Calculated properties

* Pt2Sn2S4Te3Se in Cm, #8: r²SCAN+rVV10 (remark: doubtful: it includes the strain energy of another functional's geometry) energy of mixing from SnPtS2Te2 and SnPtS2Se2 in the P2/m structure 2.724 meV/atom